Calculated properties

crystal	space group	system	method	remark	density of states within about 0.4 eV of the Fermi level [states/eV per atom]
Pt9ZnSn2	P4/mmm	neutral Pt vacancy (site 3 of 4), 24-atom cell	hybrid DFT (HSE06)	doubtful: the average over energy may be far from the value at the Fermi level itself, and can even change the other way	0.447